First-principles data

| Compound | Space group | Case | Method | Remark | Defect formation enthalpy ΔHf [eV] |
|---|---|---|---|---|---|
| Y-Pd-Cu compound Y5PdCu4 | P4/mmm | Pd_Cu⁰ (site 2 of 2), supercell size: 40 atoms, reference: pure elements | HSE | doubtful: it includes the strain energy of another functional's geometry | -1.56 |
| SrLa2HfO6 | R3 | neutral Sr vacancy, 40-atom cell, from the pure elements | r²SCAN | - | 9.04 |
| Hf3S4Se2 | P31m | neutral S interstitial, 27-atom cell, from the pure elements | DFT-LDA | doubtful: it includes the strain energy of another functional's geometry | 0.72 |
| GaIn2PAs2 | P3m1 | P_Ga⁰ (next to 3 As and 1 P), supercell size: 48 atoms, reference: pure elements | GGA-PBEsol | doubtful | 1.76 |
| W3Cr2N5 | P-6m2 | neutral Cr vacancy, 40-atom cell, from the pure elements | HSE | doubtful: it includes the strain energy of another functional's geometry | -8.14 |
| ordered Ga0.875Al0.125Te0.125Se0.875 | P3m1 | Te_Se⁰ (site 7 of 7), supercell size: 48 atoms, reference: pure elements | DFT-LDA | doubtful: it includes the strain energy of another functional's geometry | 0.58 |
| calcium palladium copper phosphide (Ca2Pd2Cu4P5) | I4/mmm | V_Ca⁰, supercell size: 26 atoms, reference: pure elements | r2SCAN+SOC | - | 3.24 |
| MgYAgCu | F-43m | neutral Mg vacancy, 32-atom cell, from the pure elements | OFR2 | doubtful: it includes the strain energy of another functional's geometry | 1.88 |
| Mg-La-Sn compound MgLaSn | P31m | V_Sn⁰ (next to 3 La and 6 Mg), supercell size: 27 atoms, reference: pure elements | GGA-PBEsol | - | 2.05 |
| RuCo3Si8 | Fmmm | neutral Si-on-Co antisite (site 2 of 2), 24-atom cell, from the pure elements | DFT-LDA | doubtful: it includes the strain energy of another functional's geometry | 1.83 |
| ordered Hf0.5Ti0.5Se2 | Imma | Se_i⁰, supercell size: 24 atoms, reference: pure elements | GGA-PBEsol | doubtful | 2.87 |
| Ba2PdZn3Ga4 | P-4m2 | neutral Zn vacancy (4-fold site), 30-atom cell, from the pure elements | PET-MAD-S 1.6 (machine-learned potential) | - | 0.92 |
| Ti-Rh-Al compound Ti6Rh7Al16 | Fm-3m | Al_Rh⁰ (site 1 of 2), supercell size: 29 atoms, reference: pure elements | HSE | doubtful: it includes the strain energy of another functional's geometry | 3.16 |
| Hf3Rh2NiGa2Al | Cm | neutral N interstitial, 27-atom cell, from the pure elements | PET-OMAD-S (machine-learned potential) | - | -1.26 |
| LaPdAgSn2 | P4/nmm | neutral Sn vacancy (4-fold site), 30-atom cell, from the pure elements | GGA-PBEsol | - | 2.12 |
| Y2CuAl7 | P4mm | neutral Al vacancy (site 1 of 5), 30-atom cell, from the pure elements | optPBE-vdW | doubtful: it includes the strain energy of another functional's geometry | 0.45 |
| TaFeCo4 | F-43m | neutral Ta vacancy, 24-atom cell, from the pure elements | r²SCAN | - | 3.11 |
| Fe-Ni compound Fe3Ni | R-3m | V_Ni⁰, 32-atom supercell, Ni-rich conditions | GGA-PBEsol | - | 1.93 |
| lead bismuth tin oxide (PbBi2SnO6) | R-3 | Sn_Pb⁰, supercell size: 40 atoms, reference: pure elements | r2SCAN+D3(BJ) | doubtful: it includes the strain energy of another functional's geometry | 0.67 |
| strontium calcium tungsten nitride (SrCa2WN4) | Pmn21 | V_W⁰, supercell size: 32 atoms, reference: pure elements | r2SCAN-L | doubtful: it includes the strain energy of another functional's geometry | 8.34 |
| ordered LaIr2Sn1.5Ge0.5 | P-4m2 | Sn_Ir⁰ (site 1 of 3), supercell size: 30 atoms, reference: pure elements | vdW-DF-cx | doubtful: it includes the strain energy of another functional's geometry | 0.93 |
| ordered W0.5Mo0.5STe | Pm | V_W⁰ (site 1 of 2), supercell size: 24 atoms, reference: pure elements | r2SCAN+rVV10 | - | 3.52 |
| lanthanum zirconium germanide (LaZrGe) | I4/mmm | V_Zr⁰, supercell size: 30 atoms, reference: pure elements | HSE | doubtful: it includes the strain energy of another functional's geometry | 1.26 |
| Ga5AlAs2Sb4 | Cm | neutral H interstitial, 36-atom cell, from the pure elements | SevenNet-l3i5 (machine-learned potential) | - | 1.25 |